| formula | space group | functional | energy of formation [eV/atom] | observed |
|---|---|---|---|---|
| Zintl phase TlNa | - | r2SCAN | -0.17 | formation enthalpy = -37.6 kJ/mol (B32) |
| FeCl$_{3}$ | Pnnm | r2SCAN+U+rVV10 | -1.01 | FeCl3 (R-3): formation enthalpy = -400 kJ/mol (298 K) |
| MnPoF$_{6}$ | Fm$\bar{3}$m | PBE+U | -2.74 | - |
| Co$_{3}$Ti$_{3}$SiB$_{2}$ | P$\bar{6}$2m | r2SCAN | -0.66 | - |
| Cu$_{2}$MgSrP$_{2}$ | P6$_{3}$/mmc | HSE06 | -0.71 | - |
| alpha-RuP$_{4}$ | - | PBE | -0.46 | - |
| brownmillerite Al$_{2}$Ca$_{2}$O$_{5}$ | - | r2SCAN | -3.31 | Al2Ca2O5 (amorphous): formation enthalpy = -695 kcal/mol (298 K, glass) |
| Mn2RuRh3Ge2 | P4/nmm | r2SCAN | -0.53 | - |
| NbFeMn$_{2}$O$_{6}$ | R3 | r2SCAN | -2.23 | - |
| VFeO$_{3}$ | Pna2$_{1}$ | r2SCAN | -2.16 | - |
| natroxalate (NaCO2) | - | PBE | -1.54 | formation enthalpy = -1318 kJ/mol for Na2C2O4 (298 K) |
| Cs2RbCaCl5 | Pmc21 | r2SCAN+rVV10 | -2.49 | - |
| Ta8W3Re5S2 | P4mm | r2SCAN | -0.47 | - |
| CrLi$_{2}$O$_{3}$ | P$\bar{1}$ | r2SCAN+U | -2.22 | - |
| CoAsS | P213 | r2SCAN | -0.47 | - |
| CsI$_{3}$ | Pnma | r2SCAN | -0.96 | formation enthalpy = -361 kJ/mol (orthorhombic) |